Sr2Pd2In (space group C2/c, #15) (at a temperature of 300 K) was studied in r2SCAN meta-GGA (remark: metallic, and in good metals electrons carry most of the heat; the lattice part leaves out scattering by electrons, so may be too high), where its electronic thermal conductivity by Wiedemann Franz at 300 K equals 27 W/(m K), its lattice thermal conductivity (a) equals 2.2 W/(m K), its lattice thermal conductivity (b) equals 1.7 W/(m K) and its lattice thermal conductivity (c) equals 2.4 W/(m K).

ZrAl3-type MnPd3 (at a temperature of 300 K) was studied in r2SCAN meta-GGA (remark: metallic, and in good metals electrons carry most of the heat; the lattice part leaves out scattering by electrons, so may be too high), where its electronic thermal conductivity by Wiedemann Franz at 300 K (PBEsol) equals 43 W/(m K), its lattice thermal conductivity equals 5.1 W/(m K), its isotopically pure lattice thermal conductivity equals 5.2 W/(m K), its lattice thermal conductivity in 100 nm grains equals 4.1 W/(m K), its lattice thermal diffusivity equals 1.9 mm²/s, its isochoric heat capacity equals 2.67 MJ/(m³ K) and its heat capacity weighted anharmonic linewidth percent of frequency equals 1.8.

Within r2SCAN meta-GGA, A15 Nb3Si (space group Pm-3n, #223) (at a temperature of 300 K) (remark: metallic, and in good metals electrons carry most of the heat; the lattice part leaves out scattering by electrons, so may be too high) is found to have an electronic thermal conductivity by Wiedemann Franz at 300 K of 6.5 W/(m K), a lattice thermal conductivity of 14 W/(m K), an isotopically pure lattice thermal conductivity of 14 W/(m K), a lattice thermal conductivity in 100 nm grains of 7.4 W/(m K), a lattice thermal diffusivity of 5.9 mm²/s, an isochoric heat capacity of 2.33 MJ/(m³ K) and a heat capacity weighted anharmonic linewidth percent of frequency of 2.1.

CoNiSi4 (space group P4/mmm, #123) (at a temperature of 300 K) was studied in r2SCAN meta-GGA (remark: metallic, and in good metals electrons carry most of the heat; the lattice part leaves out scattering by electrons, so may be too high), where its electronic thermal conductivity by Wiedemann Franz at 300 K equals 120 W/(m K), its lattice thermal conductivity (a) equals 39 W/(m K), its lattice thermal conductivity (b) equals 39 W/(m K) and its lattice thermal conductivity (c) equals 37 W/(m K).

Within r2SCAN meta-GGA, TiNiSi-type MnCoGe (at a temperature of 300 K) (remark: metallic, and in good metals electrons carry most of the heat; the lattice part leaves out scattering by electrons, so may be too high) is found to have an electronic thermal conductivity by Wiedemann Franz at 300 K (PBEsol) of 22 W/(m K), a lattice thermal conductivity of 5.8 W/(m K), an isotopically pure lattice thermal conductivity of 5.8 W/(m K), a lattice thermal conductivity in 100 nm grains of 4.2 W/(m K), a lattice thermal diffusivity of 2.0 mm²/s, an isochoric heat capacity of 2.94 MJ/(m³ K) and a heat capacity weighted anharmonic linewidth percent of frequency of 1.2.

Within r2SCAN meta-GGA, ditungsten nitride (W2N) (space group P6_3/mmc, #194) (at a temperature of 300 K) (remark: metallic, and in good metals electrons carry most of the heat; the lattice part leaves out scattering by electrons, so may be too high) is found to have an electronic thermal conductivity by Wiedemann Franz at 300 K of 33 W/(m K), a lattice thermal conductivity (a) of 160 W/(m K), a lattice thermal conductivity (b) of 160 W/(m K) and a lattice thermal conductivity (c) of 46 W/(m K).

TaPd (space group P4/nmm) (at 300 K) was studied in r2SCAN meta-GGA (remark: metallic, and in good metals electrons carry most of the heat; the lattice part leaves out scattering by electrons, so may be too high), where its electronic thermal conductivity by Wiedemann Franz at 300 K equals 50 W/(m K), its lattice thermal conductivity (a) equals 18 W/(m K), its lattice thermal conductivity (b) equals 18 W/(m K) and its lattice thermal conductivity (c) equals 13 W/(m K).

trititanium aluminide (Ti3Al) (space group P6_3/mmc, #194) (at a temperature of 300 K) was studied in r2SCAN meta-GGA (remark: metallic, and in good metals electrons carry most of the heat; the lattice part leaves out scattering by electrons, so may be too high), where its electronic thermal conductivity by Wiedemann Franz at 300 K equals 14 W/(m K), its lattice thermal conductivity equals 17 W/(m K), its isotopically pure lattice thermal conductivity equals 18 W/(m K), its lattice thermal conductivity in 100 nm grains equals 12 W/(m K), its lattice thermal diffusivity equals 7.5 mm²/s, its isochoric heat capacity equals 2.25 MJ/(m³ K) and its heat capacity weighted anharmonic linewidth percent of frequency equals 0.61.

L12 Pt3Ag (at a temperature of 300 K) was studied in r2SCAN meta-GGA (remark: metallic, and in good metals electrons carry most of the heat; the lattice part leaves out scattering by electrons, so may be too high), where its electronic thermal conductivity by Wiedemann Franz at 300 K equals 82 W/(m K), its lattice thermal conductivity equals 5.3 W/(m K), its isotopically pure lattice thermal conductivity equals 5.3 W/(m K), its lattice thermal conductivity in 100 nm grains equals 4.1 W/(m K), its lattice thermal diffusivity equals 2.1 mm²/s, its isochoric heat capacity equals 2.57 MJ/(m³ K) and its heat capacity weighted anharmonic linewidth percent of frequency equals 1.8.

Within r2SCAN meta-GGA, Y5Ge4 (space group Cmce, #64) (at a temperature of 300 K) (remark: metallic, and in good metals electrons carry most of the heat; the lattice part leaves out scattering by electrons, so may be too high) is found to have an electronic thermal conductivity by Wiedemann Franz at 300 K of 6.7 W/(m K), a lattice thermal conductivity within one 100 nm grain (a) of 1.7 W/(m K), a lattice thermal conductivity within one 100 nm grain (b) of 1.8 W/(m K) and a lattice thermal conductivity within one 100 nm grain (c) of 2.0 W/(m K).

Ti2GaN (space group P6_3/mmc, #194) (at a temperature of 300 K) was studied in r2SCAN meta-GGA (remark: metallic, and in good metals electrons carry most of the heat; the lattice part leaves out scattering by electrons, so may be too high), where its electronic thermal conductivity by Wiedemann Franz at 300 K equals 33 W/(m K), its lattice thermal conductivity equals 18 W/(m K), its isotopically pure lattice thermal conductivity equals 19 W/(m K), its lattice thermal conductivity in 100 nm grains equals 10 W/(m K), its lattice thermal diffusivity equals 6.9 mm²/s, its isochoric heat capacity equals 2.60 MJ/(m³ K) and its heat capacity weighted anharmonic linewidth percent of frequency equals 0.73.

Within r2SCAN meta-GGA, TaSn2 (space group Fddd, #70) (at a temperature of 300 K) (remark: metallic, and in good metals electrons carry most of the heat; the lattice part leaves out scattering by electrons, so may be too high) is found to have an electronic thermal conductivity by Wiedemann Franz at 300 K (PBEsol) of 14 W/(m K), a lattice thermal conductivity of 2.6 W/(m K), an isotopically pure lattice thermal conductivity of 2.6 W/(m K), a lattice thermal conductivity in 100 nm grains of 1.7 W/(m K), a lattice thermal diffusivity of 1.4 mm²/s, an isochoric heat capacity of 1.80 MJ/(m³ K) and a heat capacity weighted anharmonic linewidth percent of frequency of 3.6.

Within r2SCAN meta-GGA, TiAl3-type Pd3In (space group I4/mmm, #139) (at a temperature of 300 K) (remark: metallic, and in good metals electrons carry most of the heat; the lattice part leaves out scattering by electrons, so may be too high) is found to have an electronic thermal conductivity by Wiedemann Franz at 300 K of 170 W/(m K), a lattice thermal conductivity of 6.2 W/(m K), an isotopically pure lattice thermal conductivity of 6.3 W/(m K), a lattice thermal conductivity in 100 nm grains of 5.3 W/(m K), a lattice thermal diffusivity of 2.5 mm²/s, an isochoric heat capacity of 2.50 MJ/(m³ K) and a heat capacity weighted anharmonic linewidth percent of frequency of 2.4.

Within r2SCAN meta-GGA, RhIn3 (space group P42/mnm) (at 300 K) (remark: metallic, and in good metals electrons carry most of the heat; the lattice part leaves out scattering by electrons, so may be too high) is found to have an electronic thermal conductivity by Wiedemann Franz at 300 K of 10 W/(m K), a lattice thermal conductivity within one 100 nm grain (a) of 1.0 W/(m K), a lattice thermal conductivity within one 100 nm grain (b) of 1.0 W/(m K) and a lattice thermal conductivity within one 100 nm grain (c) of 0.72 W/(m K).

Within r2SCAN meta-GGA, Ti2AlN MAX phase (at a temperature of 300 K) (remark: metallic, and in good metals electrons carry most of the heat; the lattice part leaves out scattering by electrons, so may be too high) is found to have an electronic thermal conductivity by Wiedemann Franz at 300 K of 41 W/(m K), a lattice thermal conductivity (a) of 46 W/(m K), a lattice thermal conductivity (b) of 46 W/(m K) and a lattice thermal conductivity (c) of 24 W/(m K). Experimentally, it has a thermal conductivity of 60 W/(m K) (211 MAX phase, 298 K, sample a) and a thermal conductivity of 34 W/(m K) (298 K, sample b, lower residual resistivity ratio).

Within r2SCAN meta-GGA, cobalt (Co) (space group Fm-3m, #225) (at a temperature of 300 K) (remark: metallic, and in good metals electrons carry most of the heat; the lattice part leaves out scattering by electrons, so may be too high) is found to have an electronic thermal conductivity by Wiedemann Franz at 300 K (PBEsol) of 350 W/(m K), a lattice thermal conductivity of 58 W/(m K), an isotopically pure lattice thermal conductivity of 58 W/(m K), a lattice thermal conductivity in 100 nm grains of 42 W/(m K), a lattice thermal diffusivity of 16 mm²/s, an isochoric heat capacity of 3.51 MJ/(m³ K) and a heat capacity weighted anharmonic linewidth percent of frequency of 0.58. In the lab, Co (P63/mmc) shows a thermal conductivity of 100 W/(m K) (300 K).

Within r2SCAN meta-GGA, Ga2Ti7O6 (space group C2/m, #12) (at a temperature of 300 K) (remark: metallic, and in good metals electrons carry most of the heat; the lattice part leaves out scattering by electrons, so may be too high) is found to have an electronic thermal conductivity by Wiedemann Franz at 300 K of 6.8 W/(m K), a lattice thermal conductivity within one 100 nm grain (a) of 5.2 W/(m K), a lattice thermal conductivity within one 100 nm grain (b) of 9.9 W/(m K) and a lattice thermal conductivity within one 100 nm grain (c) of 5.7 W/(m K).

Within r2SCAN meta-GGA, L10 MnPd (space group P4/mmm) (at 300 K) (remark: metallic, and in good metals electrons carry most of the heat; the lattice part leaves out scattering by electrons, so may be too high) is found to have an electronic thermal conductivity by Wiedemann Franz at 300 K (PBEsol) of 61 W/(m K), a lattice thermal conductivity (a) of 14 W/(m K), a lattice thermal conductivity (b) of 14 W/(m K) and a lattice thermal conductivity (c) of 12 W/(m K).

Cu3Au-type VPt3 (at a temperature of 300 K) was studied in r2SCAN meta-GGA (remark: metallic, and in good metals electrons carry most of the heat; the lattice part leaves out scattering by electrons, so may be too high), where its electronic thermal conductivity by Wiedemann Franz at 300 K (PBEsol) equals 46 W/(m K), its lattice thermal conductivity equals 6.2 W/(m K), its isotopically pure lattice thermal conductivity equals 6.2 W/(m K), its lattice thermal conductivity in 100 nm grains equals 4.7 W/(m K), its lattice thermal diffusivity equals 2.3 mm²/s, its isochoric heat capacity equals 2.68 MJ/(m³ K) and its heat capacity weighted anharmonic linewidth percent of frequency equals 1.2.

Nb3Se4 (space group P6_3/m, #176) (at a temperature of 300 K) was studied in r2SCAN meta-GGA (remark: metallic, and in good metals electrons carry most of the heat; the lattice part leaves out scattering by electrons, so may be too high), where its electronic thermal conductivity by Wiedemann Franz at 300 K equals 1.9 W/(m K), its lattice thermal conductivity equals 4.7 W/(m K), its isotopically pure lattice thermal conductivity equals 4.8 W/(m K), its lattice thermal conductivity in 100 nm grains equals 3.2 W/(m K), its lattice thermal diffusivity equals 2.7 mm²/s, its isochoric heat capacity equals 1.76 MJ/(m³ K) and its heat capacity weighted anharmonic linewidth percent of frequency equals 0.93.

L12 Cu3Al (at a temperature of 300 K) was studied in r2SCAN meta-GGA (remark: metallic, and in good metals electrons carry most of the heat; the lattice part leaves out scattering by electrons, so may be too high), where its electronic thermal conductivity by Wiedemann Franz at 300 K equals 180 W/(m K), its lattice thermal conductivity equals 8.5 W/(m K), its isotopically pure lattice thermal conductivity equals 8.6 W/(m K), its lattice thermal conductivity in 100 nm grains equals 6.7 W/(m K), its lattice thermal diffusivity equals 2.7 mm²/s, its isochoric heat capacity equals 3.18 MJ/(m³ K) and its heat capacity weighted anharmonic linewidth percent of frequency equals 2.3.

Within r2SCAN meta-GGA, Nb5B6 (space group Cmmm, #65) (at a temperature of 300 K) (remark: metallic, and in good metals electrons carry most of the heat; the lattice part leaves out scattering by electrons, so may be too high) is found to have an electronic thermal conductivity by Wiedemann Franz at 300 K of 59 W/(m K), a lattice thermal conductivity (a) of 120 W/(m K), a lattice thermal conductivity (b) of 70 W/(m K) and a lattice thermal conductivity (c) of 130 W/(m K).

Ti2Rh (space group I4/mmm, #139) (at a temperature of 300 K) was studied in r2SCAN meta-GGA (remark: metallic, and in good metals electrons carry most of the heat; the lattice part leaves out scattering by electrons, so may be too high), where its electronic thermal conductivity by Wiedemann Franz at 300 K equals 75 W/(m K), its lattice thermal conductivity (a) equals 33 W/(m K), its lattice thermal conductivity (b) equals 33 W/(m K) and its lattice thermal conductivity (c) equals 18 W/(m K).

Within r2SCAN meta-GGA, Zr3O (space group R-3c, #167) (at a temperature of 300 K) (remark: metallic, and in good metals electrons carry most of the heat; the lattice part leaves out scattering by electrons, so may be too high) is found to have an electronic thermal conductivity by Wiedemann Franz at 300 K of 13 W/(m K), a lattice thermal conductivity of 16 W/(m K), an isotopically pure lattice thermal conductivity of 18 W/(m K), a lattice thermal conductivity in 100 nm grains of 11 W/(m K), a lattice thermal diffusivity of 8.0 mm²/s, an isochoric heat capacity of 2.05 MJ/(m³ K) and a heat capacity weighted anharmonic linewidth percent of frequency of 0.47.

orthorhombic dinickel germanide (at a temperature of 300 K) was studied in r2SCAN meta-GGA (remark: metallic, and in good metals electrons carry most of the heat; the lattice part leaves out scattering by electrons, so may be too high), where its electronic thermal conductivity by Wiedemann Franz at 300 K equals 33 W/(m K), its lattice thermal conductivity within one 100 nm grain (a) equals 1.8 W/(m K), its lattice thermal conductivity within one 100 nm grain (b) equals 2.4 W/(m K) and its lattice thermal conductivity within one 100 nm grain (c) equals 2.2 W/(m K).

D022 TaPd3 (space group I4/mmm) (at 300 K) was studied in r2SCAN meta-GGA (remark: metallic, and in good metals electrons carry most of the heat; the lattice part leaves out scattering by electrons, so may be too high), where its electronic thermal conductivity by Wiedemann Franz at 300 K equals 74 W/(m K), its lattice thermal conductivity equals 11 W/(m K), its isotopically pure lattice thermal conductivity equals 11 W/(m K), its lattice thermal conductivity in 100 nm grains equals 8.3 W/(m K), its lattice thermal diffusivity equals 4.1 mm²/s, its isochoric heat capacity equals 2.61 MJ/(m³ K) and its heat capacity weighted anharmonic linewidth percent of frequency equals 0.78.